DFT results

| Crystal | Space group | System | Functional | Result |
|---|---|---|---|---|
| AgAsO2 | C2 | (0 0 1) surface | r2SCAN | γ_surf 0.35 J/m2 |
| Gd-Rh-Zn compound GdRhZn4 | P-6m2 | - | r2SCAN+rVV10 | maximum atomic magnetic moment μ_max 7.16 μ_B; saturation magnetisation μ_0M_s 0.91 T; absolute DOS spin polarization at EF 6 %; energy advantage of parallel spin alignment over the best alternative arrangement 15 meV per magnetic atom |
| Ca4Hf4O11 | Pm | - | r2SCAN | E_f -3.47 eV/atom |
| W-Fe-Al compound WFe14Al | P4/mmm | - | r2SCAN | E_f -0.01 eV/atom |